Calculated properties

[BEEF-vdW] Cu4ZnAl (#12): electronic DOS in a window of about ±0.2 eV centered on the Fermi energy = 0.276 states/eV per atom
[r2SCAN] C40 VSi2 (P6222), -1% biaxial strain in the (11-20) plane: electronic DOS in a window of about ±0.2 eV centered on the Fermi energy = 0.530 states/eV per atom, ΔE vs. the undeformed cell = 3.939 meV atom⁻¹, mean biaxial stress (tension positive) = -5.226 GPa
[HSE06] HfMoB4 (Immm): electronic DOS in a window of about ±0.2 eV centered on the Fermi energy = 0.205 states/eV per atom
[PBEsol] Ti2TaMo3 (Cmmm): electronic DOS in a window of about ±0.2 eV centered on the Fermi energy = 1.462 states/eV per atom